Simulation summary

[a calculation of effective masses (r2SCAN on HSE06's structure, without spin-orbit coupling)] MgSnGeO5 (space group C2/c): smallest principal effective mass of holes = 2.05 m_0, hole effective mass in the heaviest direction = 21.35 m_0, vertical energy spacing from the valence band edge to the next band below = 0.50 eV, minimum energy separation to the next conduction band for states near the CBM = 3.13 eV, minimum energy spacing between the highest and second-highest valence bands near the band edge = 0.13 eV
[r2SCAN+rVV10] AlSeCl (space group P2_1/c, no. 14): calculated electronic band gap = 4.5 eV